First-principles data

Formula, System, Functional, Remark, Energy relative to 0.75 rock-salt SrO + 0.25 rock-salt BaO [meV per formula unit]
(001) SrO/BaO superlattice in the rock-salt structure, "3/1 cation-layer stacking, stress-free", r²SCAN+rVV10, not checked against measurements, 64.3